Compound, Symmetry, System, Method, Total magnetic moment per atom [μB/atom]
LuCoPO, "P4/nmm, No. 129", "+1.5% (001) biaxial strain, out-of-plane dimension fixed", HSE06, 0.16